Computed values

formula & symmetry & system & method & D(E) averaged from about 0.4 eV below to about 0.4 eV above E_F [states/eV per atom] \\
\hline
CuNi4Zr & F-43m, cubic & - & AM05 & 0.736 \\
In3MoZr4 & P4/mmm, tetragonal & Ta substituting for Zr (13-fold site), on 1 of 16 sublattice sites & hybrid DFT (HSE06) & 0.493 \\